{"compound": "bare W(110)", "system": "surface W atom (bonded to H and 10 W, and to Si of the adsorbate; level with the adsorbate-free surface's top heavy atom; one of 2 alike) beside reacted SiH2(NEt2)2 (split into C8H21N2Si (on W) and H (on W)), coverage 0.67 per nm²", "method": "RPBE ΔSCF on r²SCAN+rVV10 geometries", "remark": "its lab check passed, but had no case like this; other products may be lower", "W 4f7/2 binding energy (referenced to the Fermi level, calibrated to one measured line) [eV]": 31.11, "tungsten 4f7/2 core-electron binding energy shift (ΔCEBE) from the same level in the substrate [eV]": -0.28}